Relaxed structures from a DFT study of the aqueous cleavage of the Si-O bond of SiF3-OZr(OH)3 (a cluster model of a silicate of Zr) by HF with H3O⁺; 3 further explicit waters, its parts already together

They can include metastable forms and fragments. Learned potentials proposed many of the starting structures.

The reactants' complex (4 F, 13 H, 8 O, 1 Si and 1 Zr atoms, charge +1, singlet), relaxed in B3LYP-D4 in a continuum of water:
27
pbc="F F F"
O 1.435 -1.647 -0.189
Zr 0.994 0.569 0.074
O 0.147 2.408 0.459
O -1.149 -0.18 -0.011
O 0.905 0.583 -1.961
Si 0.48 0.184 -3.415
F 0.756 -1.348 -3.758
F 1.25 1.013 -4.537
F -1.07 0.411 -3.707
F -1.831 2.833 1.727
O -0.884 -2.67 -1.097
O 2.845 0.967 0.406
O -1.901 0.273 2.562
O 0.714 -0.036 2.224
H 1.819 -2.133 0.558
H -0.969 2.661 1.16
H -1.256 -1.077 -0.413
H -2.06 1.236 2.45
H -0.984 -2.823 -2.05
H -0.22 0.04 2.563
H -1.289 -3.439 -0.666
H 3.755 1.027 0.717
H 0.675 -2.187 -0.531
H 0.721 3.189 0.498
H -2.543 -0.053 3.211
H -1.64 -0.173 0.845
H 1.301 0.37 2.883

The products' complex (4 F, 13 H, 8 O, 1 Si and 1 Zr atoms, charge +1, singlet), relaxed in B3LYP-D4 in a continuum of water:
27
pbc="F F F"
O -0.719 -0.562 -0.901
Zr 1.337 0.326 -1.151
O 0.116 1.933 -2.069
O 1.938 -1.399 0.087
O 0.838 1.172 0.873
Si -0.973 -1.598 2.676
F -0.817 -2.553 3.982
F -2.617 -1.442 2.962
F -1.281 -2.301 1.22
F 0.698 -1.809 2.372
O 2.912 1.495 -1.039
O 1.815 -0.673 -2.734
O -0.72 0.047 2.705
O -2.461 1.33 -1.72
H -1.52 -0.012 -1.084
H 0.247 0.76 1.563
H -1.511 0.583 2.874
H 1.503 -1.569 0.961
H -0.946 -1.238 -0.236
H -2.975 1.868 -1.095
H 3.129 2.242 -0.462
H 1.939 -1.396 -3.36
H 1.516 1.683 1.342
H -0.878 1.862 -2.068
H 0.395 2.361 -2.895
H 2.093 -2.259 -0.338
H -3.057 1.15 -2.464

An intermediate (4 F, 13 H, 8 O, 1 Si and 1 Zr atoms, charge +1, singlet), relaxed in B3LYP-D4 in a continuum of water:
27
pbc="F F F"
O 1.401 -2.359 -0.088
Zr -0.47 -1.141 -0.259
O -1.709 -2.495 0.35
O -2.174 0.178 -0.608
O 0.274 -0.322 1.354
Si 1.486 0.077 2.376
F 2.136 -1.523 2.328
F 0.953 1.704 2.482
F 2.919 0.624 1.812
F 1.306 -0.071 3.988
O 0.718 2.692 -0.056
O 0.567 0.442 -1.445
O -1.91 2.734 -0.829
O -0.455 -2.068 -2.319
H 1.822 -2.303 0.802
H -2.506 -3.038 0.325
H 0.828 2.457 0.892
H 1.49 -3.266 -0.422
H 1.384 3.369 -0.25
H 0.263 -1.902 -2.954
H -2.11 1.193 -0.689
H 0.699 1.321 -0.979
H 0.33 0.633 -2.367
H -0.987 2.882 -0.511
H -2.479 3.235 -0.225
H -3.056 -0.055 -0.28
H -0.718 -2.998 -2.428

An intermediate (4 F, 13 H, 8 O, 1 Si and 1 Zr atoms, charge +1, singlet), relaxed in B3LYP-D4 in a continuum of water:
27
pbc="F F F"
O -1.709 -0.641 -1.565
Zr -1.416 -0.048 0.518
O -3.218 0.103 1.15
O -0.5 0.211 2.523
O 0.71 -0.531 0.119
Si 2.359 0.176 0.222
F 1.993 0.679 1.817
F 3.815 0.991 0.267
F 3.013 -1.264 0.754
F 2.587 -0.246 -1.411
O 1.602 1.796 -0.389
O -0.931 1.806 -0.062
O 0.365 -0.343 -3.086
O -1.471 -2.277 0.981
H -2.134 -1.488 -1.777
H -4.075 0.047 1.589
H -0.909 0.81 3.168
H 0.76 -1.37 -0.367
H 2.034 2.593 -0.043
H -2.311 -2.763 1.006
H 0.328 0.474 -3.607
H -1.424 2.633 0.041
H 0.593 1.914 -0.285
H 1.17 -0.262 -2.531
H -0.91 -0.524 -2.19
H 0.466 0.42 2.477
H -0.788 -2.898 0.678

An intermediate (4 F, 13 H, 8 O, 1 Si and 1 Zr atoms, charge +1, singlet), relaxed in B3LYP-D4 in a continuum of water:
27
pbc="F F F"
O 0.676 -1.861 0.757
Zr 1.068 0.268 1.132
O 2.718 0.242 2.158
O 1.133 2.481 0.883
O -0.507 0.655 -0.471
Si -2.065 1.302 -0.445
F -2.66 -0.095 -1.206
F -2.589 2.208 -1.683
F -3.07 1.048 0.804
F -1.464 2.688 0.329
O -1.663 -2.501 -0.167
O -0.31 0.261 2.494
O 0.386 -0.9 -2.411
O 2.324 0.045 -0.757
H 1.32 -2.346 0.214
H 3.669 0.394 2.082
H -2.103 -1.71 -0.538
H -0.25 -2.122 0.425
H -2.272 -2.844 0.506
H 3.193 -0.383 -0.684
H 1.544 3.019 1.581
H 0.147 -1.841 -2.389
H -1.222 0.098 2.764
H -0.339 0.019 -1.228
H 0.241 -0.613 -3.327
H 0.244 2.86 0.697
H 1.85 -0.37 -1.519
